Relaxed structures from a DFT study of B on Al's site next to C on N's site in AlN (P63mc)

They can include metastable forms, forms that only their symmetry keeps from distorting, and reference structures, such as a clean host or a free molecule. Many lattices were held, and may come from another functional. Learned potentials proposed many of the starting structures, and made any amorphous part.

A supercell with the defect (79 Al, 1 B, 1 C and 79 N atoms, net moment 1 μB), relaxed in HSE06:
160
Lattice="-12.4285 0 0 6.2142 -5.3817 9.9579 -1.5536 13.4542 0" pbc="T T T"
Al -9.346 1.734 0.004
Al -12.431 1.751 0.011
Al -6.204 1.815 0.001
Al -3.113 1.799 0.002
Al -10.877 4.468 0.004
Al -4.657 4.499 0
Al -1.552 4.469 0
Al -12.437 7.152 0.003
Al -9.328 7.174 -0.001
Al -10.928 9.841 0.001
Al -4.654 9.874 0.001
Al -1.512 9.915 0.007
Al -3.073 12.581 0.011
B -12.476 12.584 0.064
N -10.903 -0.88 1.725
N -7.771 -0.891 1.879
N -4.666 -0.897 1.898
N -1.566 -0.889 1.906
N -9.323 1.791 1.9
N -6.214 1.8 1.902
N -3.115 1.797 1.903
N -0.014 1.797 1.907
N -10.875 4.481 1.905
N -7.77 4.482 1.898
N -4.661 4.49 1.903
N -1.555 4.483 1.902
N -9.321 7.174 1.9
N -6.214 7.175 1.9
N -3.103 7.181 1.901
N 0 7.166 1.904
N -10.88 9.852 1.905
N -7.771 9.865 1.897
N -4.662 9.868 1.9
N -1.55 9.869 1.903
Al -10.884 0.886 2.439
Al -10.904 11.672 2.409
Al -1.549 11.675 2.439
Al -7.77 0.901 2.484
Al -4.665 0.897 2.491
Al -1.563 0.901 2.495
Al -9.321 3.584 2.49
Al -6.216 3.593 2.494
Al -3.11 3.589 2.492
Al -0.001 3.587 2.491
Al -10.872 6.276 2.494
Al -7.769 6.277 2.487
Al -4.657 6.284 2.487
Al -1.553 6.276 2.491
Al -9.321 8.968 2.492
Al -6.216 8.971 2.486
Al -3.106 8.977 2.487
Al -0.005 8.962 2.491
Al -7.775 11.658 2.481
Al -4.665 11.66 2.491
N -9.337 -1.785 4.337
N -6.219 -1.8 4.386
N -3.11 -1.799 4.395
N 0.01 -1.782 4.355
N -7.767 0.896 4.384
N -4.662 0.895 4.391
N -1.558 0.898 4.394
N 1.554 0.888 4.356
N -9.315 3.59 4.395
N -6.214 3.593 4.399
N -3.107 3.588 4.395
N 0.003 3.588 4.393
N -7.763 6.28 4.388
N -4.653 6.28 4.392
N -1.549 6.278 4.394
N 1.563 6.28 4.397
N -9.317 8.968 4.396
N -6.214 8.967 4.386
N -3.108 8.975 4.393
N 0 8.967 4.388
Al -7.778 -0.902 4.96
Al -4.665 -0.9 4.979
Al -1.552 -0.9 4.968
Al 1.555 -0.894 4.969
Al -9.324 1.791 4.966
Al -6.216 1.793 4.978
Al -3.11 1.793 4.983
Al 0.004 1.789 4.967
Al -7.766 4.494 4.995
Al -4.658 4.487 4.981
Al -1.551 4.483 4.981
Al 1.558 4.484 4.982
Al -9.31 7.174 4.994
Al -6.21 7.176 4.97
Al -3.098 7.18 4.974
Al 0.008 7.176 4.981
Al -7.762 9.861 4.99
Al -4.669 9.861 4.991
Al -1.549 9.878 4.962
Al 1.553 9.876 4.957
N -6.197 -3.605 6.898
N -3.122 -3.606 6.9
N 0.006 -3.579 6.865
N 3.112 -3.583 6.864
N -7.767 -0.906 6.868
N -4.663 -0.903 6.88
N -1.557 -0.906 6.875
N 1.558 -0.892 6.87
N -6.214 1.792 6.877
N -3.109 1.792 6.883
N 0.003 1.791 6.873
N 3.111 1.799 6.874
N -7.758 4.508 6.905
N -4.655 4.49 6.894
N -1.551 4.483 6.882
N 1.559 4.486 6.883
N -9.294 7.171 6.902
N -6.193 7.167 6.868
N -3.092 7.18 6.883
N 0.014 7.177 6.883
Al -4.645 6.29 7.438
Al -6.212 -1.806 7.47
Al -3.113 -1.806 7.471
Al 0.004 -1.788 7.465
Al 3.107 -1.794 7.466
Al -7.768 0.89 7.462
Al -4.662 0.89 7.47
Al -1.554 0.892 7.463
Al 1.558 0.902 7.467
Al -6.216 3.582 7.476
Al -3.103 3.585 7.475
Al 0.005 3.586 7.467
Al 3.117 3.597 7.473
Al -7.722 6.304 7.528
Al -1.539 6.278 7.467
Al 1.571 6.281 7.474
Al -6.214 8.923 7.528
Al -3.099 8.984 7.465
Al 0.005 8.976 7.46
Al 3.108 8.972 7.472
N 1.553 -4.479 9.364
N 4.644 -4.476 9.369
N -1.533 -4.443 9.357
N -6.209 -1.824 9.372
N -3.124 -1.832 9.372
N 0.005 -1.777 9.365
N 3.102 -1.792 9.366
N -4.663 0.882 9.371
N -1.559 0.892 9.366
N 1.56 0.914 9.368
N 4.656 0.88 9.364
N -6.237 3.547 9.367
N -3.124 3.595 9.371
N -0.002 3.595 9.369
N 3.132 3.622 9.374
N -1.561 6.288 9.364
N 1.58 6.287 9.374
N -4.696 -4.658 9.454
N -7.633 6.395 9.454
C -4.907 6.405 9.52
Al -3.108 7.233 9.927
Al -1.565 -0.911 9.955
Al -0.004 1.796 9.956
Al 3.12 1.811 9.956
Al -1.566 4.491 9.957
Al 0.008 7.18 9.954
